Simulation summary

Compound; Space group; Case; Theory; Remark; Result
D019 Ti3Ga; P6_3/mmc; -0.75% uniaxial strain along [11-20]; PET-MAD-S 1.6+D3(BJ) (machine-learned potential); -; "energy difference ΔE with respect to the unstrained lattice 0.358 meV per atom; applied uniaxial stress (σ > 0 for tension) -0.989 GPa"
NbSi5C6; P3m1; +1.6% biaxial strain in the (0001) plane; PET-OMat-S (machine-learned potential); -; "energy difference ΔE with respect to the unstrained lattice 7.728 meV per atom; mean in-plane stress σ_∥ (positive = tensile) 6.934 GPa"
dititanium carbide; R-3m; -0.5% biaxial strain in the (10-10) plane; GFN1-xTB (tight binding); -; "energy difference ΔE with respect to the unstrained lattice 0.561 meV per atom; mean in-plane stress σ_∥ (positive = tensile) -1.782 GPa"
tin(IV) selenide; -; atomically thin sheet, +6% biaxial strain in its plane; optB88-vdW; -; "energy difference ΔE with respect to the unstrained lattice 62.21 meV per atom; mean normal membrane stress (tension positive) 3.381 N/m"
SiC; P3m1; -1.2% biaxial strain in the (10-10) plane; GFN1-xTB (tight binding); -; "energy difference ΔE with respect to the unstrained lattice 4.692 meV per atom; mean in-plane stress σ_∥ (positive = tensile) -5.623 GPa"
LaY3N4; Cmmm; +1% biaxial strain in the (001) plane; PBEsol; -; "energy difference ΔE with respect to the unstrained lattice 3.152 meV per atom; mean in-plane stress σ_∥ (positive = tensile) 3.322 GPa"
Na2MgSn; P6_3/mmc; +1% uniaxial strain along [0001]; WC; -; "energy difference ΔE with respect to the unstrained lattice 0.339 meV per atom; applied uniaxial stress (σ > 0 for tension) 0.378 GPa"
InGaAl2O6; Cm; +1.5% uniaxial strain along [001]; LDA; -; "energy difference ΔE with respect to the unstrained lattice 0.727 meV per atom; applied uniaxial stress (σ > 0 for tension) 1.702 GPa"
MgZn3O4; Cm; -2.4% biaxial strain in the (100) plane; LDA; doubtful: it includes the strain energy of another functional's geometry; energy difference ΔE with respect to the unstrained lattice 1.517 meV per atom
LaYV2O6; Pmn21; +1.5% shear strain between [001] and [100]; SevenNet-0 (machine-learned potential); -; "energy difference ΔE with respect to the unstrained lattice 0.404 meV per atom; stress in shear 0.673 GPa"
Sc2Ge2Te5; P-3m1; +0.5% biaxial strain in the (11-20) plane; rev-vdW-DF2; -; "energy difference ΔE with respect to the unstrained lattice 0.271 meV per atom; mean in-plane stress σ_∥ (positive = tensile) 0.353 GPa"
HfTi2V3N6; C2/m; +2% uniaxial strain along [001], other dimensions held; PET-OMAD-S (machine-learned potential); -; "energy difference ΔE with respect to the unstrained lattice 5.500 meV per atom; applied uniaxial stress (σ > 0 for tension) 9.008 GPa"